Calculated properties

[RPBE//r2SCAN+rVV10] initially bare InP(110), after adsorbing 10.9 Cl per nm², reaction HCl(g) → Cl(surface) + 1/2 H2(g), 1.47 nm² cell (remark: r2SCAN+rVV10 missed its lab check on metals; a rebuilt layer, which a real surface needn't reach): mean reaction energy (from zero up to this coverage) = -0.38 eV
[rev-vdW-DF2//r2SCAN+rVV10] β-Si3N4(10-10) with 6.8 HCl/nm² adsorbed on the bare surface, reaction HCl(g) → HCl(surface, split or whole), 1.32 nm^2 surface supercell (remark: not checked against measurements; a rebuilt layer, which a real surface needn't reach): mean reaction energy (from zero up to this coverage) = -2.60 eV, mean reaction energy (from 4.5 per nm² up to this coverage) = -0.59 eV
[RPBE//r2SCAN+rVV10] aluminum (110) surface, bare before adsorption, with 8.9 × 10¹⁴ Cl atoms/cm² adsorbed, reaction HCl(g) → Cl(surface) + 1/2 H2(g), 0.90 nm^2 surface supercell (remark: r2SCAN+rVV10 missed its lab check; a rebuilt layer, which a real surface needn't reach): mean reaction energy (from zero up to this coverage) = -1.11 eV
[HSE06//r2SCAN+rVV10] rearranged form of hydroxylated hexagonal La2O3(0001), with OH, after adsorbing 0.8 HF per nm², reaction HF(g) → HF(surface, split or whole), 1.20 nm² cell (remark: not checked against measurements; a rebuilt layer, which a real surface needn't reach): mean reaction energy (from zero up to this coverage) = -1.85 eV
[r2SCAN+rVV10] copper (100) surface, bare before adsorption, with 1.0 × 10¹⁴ N atoms/cm² adsorbed, reaction NH3(g) → N(surface) + 3/2 H2(g), 1.01 nm^2 surface supercell (remark: this method missed its lab check): mean reaction energy (from zero up to this coverage) = 1.17 eV
[RPBE//r2SCAN+rVV10] molybdenum (100) surface, bare before adsorption, with 10.1 × 10¹⁴ N atoms/cm² adsorbed, reaction N(g) → N(surface), 0.79 nm^2 surface supercell (remark: r2SCAN+rVV10 missed its lab check; a rebuilt layer, which a real surface needn't reach; r2SCAN+rVV10's magnetism here may be an artefact): mean reaction energy (from zero up to this coverage) = -6.59 eV
[HSE06//r2SCAN+rVV10] initially bare Si0.5Ge0.5(100), with buckled dimers (p(2×2)), after adsorbing 9.8 Br per nm², reaction HBr(g) → Br(surface) + 1/2 H2(g), 1.23 nm² cell (remark: r2SCAN+rVV10 missed its lab check on metals; a rebuilt layer, which a real surface needn't reach; one random arrangement of the alloy): mean reaction energy (from zero up to this coverage) = -0.94 eV
[rev-vdW-DF2//r2SCAN+rVV10] (0001) surface of GaN, three quarters of its topmost gallium atoms capped by OH and the remainder by H2O, following adsorption of 3.8 HCl per square nanometer, reaction HCl(g) → HCl(surface, split or whole), 1.05 nm^2 surface supercell (remark: not checked against measurements; a rebuilt layer, which a real surface needn't reach; the polar slab has an unscreened field; the starting surface has a lower form): mean reaction energy (from zero up to this coverage) = -1.02 eV, mean reaction energy (from 1.9 per nm² up to this coverage) = -0.84 eV
[HSE06//r2SCAN+rVV10] reorganized form of the bare monoclinic HfO2 (001) facet after HF adsorption to a coverage of 0.9 nm⁻², reaction HF(g) → HF(surface, split or whole), 1.05 nm^2 surface supercell (remark: not checked against measurements): mean reaction energy (from zero up to this coverage) = -2.62 eV
[RPBE//r2SCAN+rVV10] initially bare wurtzite ZnO(10-10) after O → 2 Cl substitution of 0.7 O per nm², reaction O(surface) + Cl2(g) → 2 Cl(surface) + 1/2 O2(g), 1.34 nm^2 surface supercell (remark: not checked against measurements): mean reaction energy (from zero up to this coverage) = -1.31 eV
[r2SCAN+rVV10] rearranged form of bare C54-TiSi2(001), after adsorbing 5.1 H per nm², reaction H(g) → H(surface), 1.57 nm^2 surface supercell (remark: not checked against measurements): mean reaction energy (from zero up to this coverage) = -2.54 eV
[RPBE//r2SCAN+rVV10] AlN(0001) with every outermost Al singly capped (NH2:NH3 = 3:1), following NH2 → Cl ligand exchange at 1.0 nm⁻², reaction NH2(surface) + 1/2 Cl2(g) → Cl(surface) + 1/2 N2(g) + H2(g), 1.00 nm^2 surface supercell (remark: not checked against measurements; the polar slab has an unscreened field): mean reaction energy (from zero up to this coverage) = -1.16 eV
[rev-vdW-DF2//r2SCAN+rVV10] initially bare Ru(0001), after adsorbing 7.9 Br per nm², reaction Br(g) → Br(surface), 0.76 nm² cell (remark: r2SCAN+rVV10 missed its lab check): mean reaction energy (from zero up to this coverage) = -3.25 eV
[rev-vdW-DF2//r2SCAN+rVV10] hydroxylated (0001) surface of α-quartz SiO2, initially with 9.7 geminal silanol groups nm⁻², after adsorbing 5.6 HCl nm⁻², reaction HCl(g) → HCl(surface, split or whole), 1.44 nm^2 surface supercell (remark: not checked against measurements): mean reaction energy (from zero up to this coverage) = -0.30 eV, mean reaction energy (from 4.2 per nm² up to this coverage) = -0.21 eV
[rev-vdW-DF2//r2SCAN+rVV10] silver (111) surface, bare before adsorption, with 10.4 × 10¹⁴ I atoms/cm² adsorbed, reaction HI(g) → I(surface) + 1/2 H2(g), 0.86 nm^2 surface supercell (remark: r2SCAN+rVV10 missed its lab check; a rebuilt layer, which a real surface needn't reach): mean reaction energy (from zero up to this coverage) = -0.99 eV
[r2SCAN+rVV10] TiN(111), with a full layer of O in the places of the next N, after adsorbing 6.5 F per nm², reaction F(g) → F(surface), 0.93 nm² cell (remark: not checked against measurements; a rebuilt layer, which a real surface needn't reach): mean reaction energy (from zero up to this coverage) = -4.67 eV